DFT results

According to r2SCAN+U+rVV10, monoclinic VCdRbCl6 (space group C2) has a ΔEf of -1.6 eV per atom. According to r2SCAN, monoclinic In5TlS7 (space group P2_1/m) has a ΔEf of -0.7 eV per atom. According to r2SCAN, tetragonal GaRu5Mg2P2 (space group P4/mbm) has a ΔEf of -0.5 eV per atom. According to r2SCAN, Pr2O2(CO3) (space group Cmcm) has a ΔEf of -2.9 eV per atom. According to r2SCAN, orthorhombic ZnZr4O2 (space group Cmcm) has a ΔEf of -1.7 eV per atom. At the r2SCAN level, orthorhombic Au3AgLa4 (space group Pmm2) shows a ΔEf of -0.7 eV per atom. At the r2SCAN level, Li2Mg3Si2 (space group R3m) shows a ΔEf of -0.2 eV per atom. At the r2SCAN level, orthorhombic Mo6W5Nb (space group Immm) shows a ΔEf of 0.0 eV per atom. At the r2SCAN level, monoclinic AgPd4Sc (space group C2/m) shows a ΔEf of -0.5 eV per atom. According to r2SCAN, tetragonal AgCa4O5 (space group I4/m) has a ΔEf of -2.6 eV per atom. According to r2SCAN, tetragonal InAgNaF6 (space group P4_2nm) has a ΔEf of -2.3 eV per atom. According to r2SCAN+U, orthorhombic NiMgCl4 (space group Imma) has a ΔEf of -1.6 eV per atom. At the r2SCAN+rVV10 level, monoclinic HfCuCsTe3 (space group P2_1/m) shows a ΔEf of -0.9 eV per atom. At the r2SCAN level, orthorhombic GaDy (space group Cmcm) shows a ΔEf of -0.8 eV per atom. At the r2SCAN+rVV10 level, orthorhombic MgCaBaSb2 (space group Cmc2_1) shows a ΔEf of -1.2 eV per atom. According to r2SCAN, tetragonal Rh2CrMg (space group P4/mmm) has a ΔEf of -0.3 eV per atom.